L12 TiCo3 (space group Pm-3m) / PBE / total magnetic moment per atom 0.61 Bohr magnetons per atom
trigonal FeCuSe2 (space group P3m1), (11-20) face, 5.9 Å thick film / PBEsol / total magnetic moment per atom 0.59 Bohr magnetons per atom
tetragonal Ni3Cr (space group I4/mmm), (100) face, 3.5 Å thick film / revPBE (remark: not the ground state) / total magnetic moment per atom 0.63 Bohr magnetons per atom
alpha-MnSO4 / revTPSS / total magnetic moment per atom 0.83 Bohr magnetons per atom
CoCu2 (space group Fm-3m), (110) surface, 3.9 Å film / PBE / total magnetic moment per atom 0.60 Bohr magnetons per atom
orthorhombic NiPd (space group Pmmn) / PBE / total magnetic moment per atom 0.53 Bohr magnetons per atom
orthorhombic Mn3S2Se (space group Immm) / LDA / total magnetic moment per atom 1.85 Bohr magnetons per atom
rhombohedral PtNi (space group R-3m), (10-10) face, 3.8 Å thick film / LDA (remark: doubtful) / total magnetic moment per atom 0.42 Bohr magnetons per atom
Co, (110) film, about 9 Å thick, with Ir for the outermost Co / PBEsol / total magnetic moment per atom 1.24 Bohr magnetons per atom
tolbachite (CuCl2), 2D sheet, 1-layer slab / LDA+U / total magnetic moment per atom 0.33 Bohr magnetons per atom
tetragonal Ta2FeO6 (space group P42/mnm), (100) face, 9.6 Å thick film / HSE06 / total magnetic moment per atom 0.44 Bohr magnetons per atom
orthorhombic Zn2CrTe3 (space group Imm2), (010) face, 19.8 Å thick film / PBE / total magnetic moment per atom 0.67 Bohr magnetons per atom
monoclinic Nb2Mn2O7 (space group C2/m) / PBEsol (remark: not the ground state) / total magnetic moment per atom 0.91 Bohr magnetons per atom
ZnNi, (110) surface slab, ~8 Å thick, outermost Zn replaced by Fe / PBEsol / total magnetic moment per atom 0.97 Bohr magnetons per atom
trigonal MnCdTe2 (space group P-3m1), (10-10) face, 3.7 Å thick film / PBEsol (remark: not the ground state) / total magnetic moment per atom 1.16 Bohr magnetons per atom
TiNbO4 (space group I-4m2) / r2SCAN+rVV10 / total magnetic moment per atom 0.11 Bohr magnetons per atom